At the r2SCAN level, Nb12In3Al (space group Pmmm) shows a ρ × λ (worst axis) of 12.3 ×10⁻¹⁶ Ω m².

At the r2SCAN level, Ca2Ir2Al3 (space group C2/m) shows a ρ × λ (worst axis) of 35.3 ×10⁻¹⁶ Ω m².

At the r2SCAN level, Ti2IrZn2 (space group Cmmm) shows a ρ × λ (worst axis) of 32.4 ×10⁻¹⁶ Ω m².

According to r2SCAN, Pd6SnB2 (space group C2/m) has a ρ × λ (worst axis) of 15.7 ×10⁻¹⁶ Ω m².

According to r²SCAN+U, NiCrAsO6 (space group P42nm) has a ρ × λ (worst axis) of 467 ×10⁻¹⁶ Ω m² and a transport spin polarization Pt of 100 %.

At the r²SCAN+rVV10 level, Ti2TeSe3 (space group Pm) shows a ρ × λ (worst axis) of 244 ×10⁻¹⁶ Ω m².

According to r2SCAN, RbYbHfF7 (space group Cmcm) has a ρ × λ (worst axis) of 787 ×10⁻¹⁶ Ω m².

According to r2SCAN, ErMo6S8 (space group R-3) has a ρ × λ (worst axis) of 100 ×10⁻¹⁶ Ω m².

According to r2SCAN, Sr3Ge2Si2 (space group Immm) has a ρ × λ (worst axis) of 41.5 ×10⁻¹⁶ Ω m².

According to r2SCAN, SrZn6Al4 (space group P-6m2) has a ρ × λ (worst axis) of 19.3 ×10⁻¹⁶ Ω m².

At the r2SCAN level, GdYO2 (space group R-3m) shows a ρ × λ (worst axis) of 579 ×10⁻¹⁶ Ω m².

At the r2SCAN level, HfZn2Si (space group P4/mmm) shows a ρ × λ (worst axis) of 15.5 ×10⁻¹⁶ Ω m².

At the r²SCAN+rVV10 level, Sr2RhAs (space group P21/m) shows a ρ × λ (worst axis) of 644 ×10⁻¹⁶ Ω m².

At the r2SCAN level, Pd6PtGa2 (space group Fmmm) shows a ρ × λ (worst axis) of 11.7 ×10⁻¹⁶ Ω m².

At the r2SCAN level, Ni5PtAl2 (space group Pbam) shows a ρ × λ (worst axis) of 14.6 ×10⁻¹⁶ Ω m² and a transport spin polarization Pt of 10 %.

According to r2SCAN, Ba2Ir2In3 (space group C2/m) has a ρ × λ (worst axis) of 45.1 ×10⁻¹⁶ Ω m².